Calculated properties

Task: estimate the r2SCAN result for HNa (P6_3/mmc, hexagonal).
Answer: density 1.43 g/cm³, energy above competing phases 45 meV/atom and cohesive energy 1.95 eV/atom
Experimentally, HNa (Fm-3m) has a density of 1.39 g/cm³ (relative density) and a cohesive energy of 1.98 eV per atom.

Q: What does PBE give for Al3Ba2Ca2Si3 (Amm2, orthorhombic)?
A: The density is 3.19 g/cm³, the energy above competing phases is 50 meV/atom, the cohesive energy is 3.52 eV/atom and the states at Fermi level is 0.47 per eV per atom.

Q: What does r2SCAN give for SrGdPt2 (Pmmn)?
A: The density is 10.73 g/cm³, the energy above competing phases is 10 meV/atom, the cohesive energy is 5.38 eV/atom and the states at Fermi level is 0.45 per eV per atom.

Q: What does r2SCAN give for RuScSi (Pnma, orthorhombic)?
A: The density is 6.04 g/cm³, the energy above competing phases is 33 meV/atom, the cohesive energy is 5.93 eV/atom and the states at Fermi level is 0.83 per eV per atom.

Task: estimate the r2SCAN result for ErTcSi (Pnma).
Answer: density 9.18 g/cm³, energy above competing phases 26 meV/atom and states at Fermi level 0.41 per eV per atom

Task: estimate the r2SCAN result for Be2CsF5 (P4_132, cubic).
Answer: density 3.32 g/cm³, energy above competing phases -16 meV/atom and cohesive energy 5.03 eV/atom

Task: estimate the r2SCAN result for B2C2Sr (P4/mbm, tetragonal).
Answer: density 3.72 g/cm³, cohesive energy 6.25 eV/atom and states at Fermi level 0.077 per eV per atom

Q: What does PBEsol give for orthorhombic GeNi?
A: The density is 8.32 g/cm³ and the states at Fermi level is 0.29 per eV per atom.